Simulation summary

HSE06 on r²SCAN geometries gives an O atom (bonded to 1 In and 2 Ga; 2.91 Å from the defect) at an O vacancy holding two H (charge +2; as one H on metal and a hydroxyl; the missing O was bonded to 2 In and 1 Ga; nearest metals Ga at 1.8 Å, In at 2.3 Å, In at 2.9 Å, In at 3.7 Å and Ga at 3.7 Å) in amorphous In-Ga oxide (In:Ga = 1:1) (remark: such values missed their lab check; a learned potential made the glass) a ¹⁷O NMR quadrupolar coupling parameter C_Q of 6.40 MHz.

G0W0@ωB97X-D3(BJ)//ωB97X-D3(BJ) gives gaseous TaI5 (name: tantalum pentaiodide) (remark: not checked against measurements) a binding energy of occupied level 1, counted from the highest, with levels of like energy grouped of 8.9 eV, a binding energy of occupied level 2, counted from the highest, with levels of like energy grouped of 9.4 eV, a binding energy of occupied level 3, counted from the highest, with levels of like energy grouped of 9.9 eV, a binding energy of occupied level 4, counted from the highest, with levels of like energy grouped of 11.0 eV, a binding energy of occupied level 5, counted from the highest, with levels of like energy grouped of 11.2 eV and a binding energy of occupied level 6, counted from the highest, with levels of like energy grouped of 11.7 eV.

rev-vdW-DF2 predicts that CHOH adsorbed on Ru(0001) precovered with 1.9 (MeCp) per nm² (1.59 nm² cell) (remark: this method missed its lab check on clean surfaces; an adsorbed state may be short-lived; the clean surface's cell may differ in width) has a weakening of adsorption relative to the clean surface (positive if weaker) of 0.07 eV.

LDA predicts that a bilayer of SnSSe (S-Sn-Se from the bottom) on SnSSe (Se-Sn-S from the bottom) in AcB CbA stacking (bottom-up stacking notation, uppercase anions) (remark: not checked against measurements) has a valence band maximum with respect to the top-surface vacuum level of -6.147 eV and a conduction band edge with respect to the vacuum level above the slab of -5.555 eV.

HSE06 on r²SCAN geometries gives an O atom (bonded to 2 In and 2 Ga; 2.61 Å from the defect) at an O vacancy holding one H (charge -1; as H on metal; the missing O was bonded to 2 In and 1 Ga; nearest metals Ga at 1.7 Å, In at 1.8 Å, In at 2.2 Å, Ga at 3.1 Å and Ga at 3.4 Å) in amorphous In-Ga-Zn oxide (In:Ga:Zn = 3:2:1) (remark: such values missed their lab check; a learned potential made the glass; it may ionize in a larger cell; metals trap two of the electrons, and in HSE06 such forms are almost never as stable as charge +1) a ¹⁷O NMR quadrupolar coupling parameter C_Q of -1.69 MHz.

transition-state theory on r²SCAN+rVV10 gives one Cl2 molecule in Si28B6P4O75 glass (a borophosphosilicate with Si, B and P in the atomic proportions 14:3:2) (at one cell's bottleneck, in a ring of 8 Si, 1 B, 2 P and 11 O atoms, centred 1.82 Å from the nearest atom of the undisturbed glass, closest contact Cl to O 2.68 Å) (remark: not checked against measurements; the glass is a bond-switching model; may hold only below about 10^5 Pa; uncertain by an order of magnitude or more; a real film may be far more permeable) a log10 permeability coefficient (mol m⁻¹ s⁻¹ Pa⁻¹) for that cell at 25 °C, dilute gas of -34.1.

PBEsol ΔSCF on r²SCAN geometries predicts that the Zn–vacancy complex (ZnGa–VAs) in cubic GaAs (charge +2, atom: Ga with 3 As at 2.39 to 2.40 Å, 3.0 Å from the defect) (remark: such values missed their lab check, which had only other elements; one k-point can split like atoms by about 0.3 eV; less sure, as charge may have moved towards the hole) has a Ga 2p core-level shift (CLS) referenced to the ideal bulk crystal of 0.93 eV.

PBEsol ΔSCF on r²SCAN+rVV10 geometries gives a C atom (in a molecule with no bond to the surface; bonded to H, C and N; one of 2 alike) of intact adsorbed 1,3-dimethylimidazol-2-ylidene on α-cristobalite SiO2(101) with 2.4 OSiMe3 and 2.4 OH per nm² (coverage 0.61 per nm²) (remark: its lab check passed, but had no case like this; one of several forms of this termination) a C 1s BE (vs. E_vac of the adsorbate-free surface, one-point calibration to experiment) of 291.00 eV.

PBEsol gives the band of the rock of NH2 bonded to Al (the lower in wavenumber of 2 such; 2 modes per cell) at the reacting site after the step N-H* + HfCl4 → N-HfCl3* + HCl on (10-10) surface of AlN with one NH2 group bonded to each outermost aluminum and one hydrogen atom to each outermost nitrogen (lateral cell size 0.9 nm²) (remark: not checked against measurements; the product may have lower forms; less sure, as it couples to atoms that were held) an infrared intensity I_⊥ (per cell, field perpendicular to the surface plane) of 0.4 km/mol.

HSE06-D3(BJ)//r²SCAN+rVV10 gives the ligand transfer F* + AlCl3 → Cl* + AlFCl2, which hands Cl to a top Hf atom (originally bonded to 5 F and 1 O) on amorphous HfO2 with 6.7 F/nm² (lateral cell area of 1.19 nm²) (remark: not checked against measurements; one patch of a glass that a learned potential made; the surface is metastable, as it has a lower form) an initial-state adsorption energy E_ads (negative values indicate binding) of -2.24 eV, a ΔE_rxn (separated reactants → separated products) of -0.02 eV, a ΔE from separated reactants to adsorbed products, prior to desorption of -2.14 eV and an E_des of the gaseous product of 2.13 eV.

LAK on r²SCAN geometries predicts that a Ga atom (bonded to 5 O at 1.88 to 2.04 Å) in amorphous In-Ga mixed oxide with a molar In-to-Ga ratio of 3:1 (quenched structure 8, no defects) (remark: such values missed their lab check; a learned potential made the glass) has a ⁷¹Ga C_Q of 18.2 MHz.

PBE0-D3(BJ)//ωB97X-D3(BJ) predicts that the gas-phase conversion of ReF6 to Re(CH3O)F5 via protonolysis by CH3OH with release of HF (remark: the same calculation in ωB97M-V missed its lab check on transition metals' reaction enthalpies; strong spin-orbit coupling is left out) has a Δ_rH(298 K) of -48.5 kJ mol⁻¹.